First-principles data

Within rev-vdW-DF2, CO-precovered Ru(10-15) (8.9 CO per nm²) with adsorbed CH3 (periodic surface cell of 1.35 square nanometres) (remark: the layer rearranges into a higher form than its reference, and a lower one may exist; the search may have missed a lower arrangement of the layer) is found to have a net Bader charge of the adsorbate of -0.15 e, a change in work function due to adsorption of -0.34 eV and a highest harmonic vibrational frequency of the adsorbate of 3040 1/cm.
Within rev-vdW-DF2, the cyclo-C(CH2O)CHCHCHCH adsorption structure on Rh(100) is found to have a net Bader charge of the adsorbate of -0.63 e, a ΔWF on adsorption, 1.16 nm² per adsorbate of -0.85 eV and a highest harmonic vibrational frequency of the adsorbate of 3054 1/cm.